amorphous SiO2 with a surface Si-CH3 density of 4.1 nm⁻², etch step (*O)2Si(CH3)2 + HF(g) + H2O(g) → (*O)2SiF(CH3) + CH4(g) + H2O(g) (HF replacing CH3, with H2O as the proton's relay), at the Si that starts bonded to O at 1.64, O at 1.65, C at 1.84 and C at 1.85 Å, whose 1.85 Å bond breaks, 1.45 nm² cell | transition-state theory on rev-vdW-DF2//r2SCAN+rVV10 (remark: r2SCAN+rVV10 missed its lab check on barriers; may include the release of crowding strain; one patch of a glass that a learned potential made; one site of one small amorphous model) | log10 of the rate constant of crossing the barrier in s⁻¹ (from the adsorbed state, 25 °C) -21.6 | log10 of the rate constant of crossing the barrier in s⁻¹ (from the adsorbed state, 250 °C) -7.9 | log10 of the rate constant of crossing the barrier in s⁻¹ (from the adsorbed state, 600 °C) -0.6